Computed values

tetragonal Li1 N2 P1 [#122], at T = 300 K by r²SCAN → third-order force as a percentage of the second-order force for classical thermal displacements 12, four-phonon share of heat-carrying phonon scattering in per cent 4, percentage contribution of tunneling to thermal conductivity 1
trigonal Ca2 Se3 Sn1 [#164] by r2SCAN+rVV10 → average frequency weighted by the Ca partial VDOS 175 cm^-1, average frequency weighted by the Sn partial VDOS 76 cm^-1, average frequency weighted by the Se partial VDOS 120 cm^-1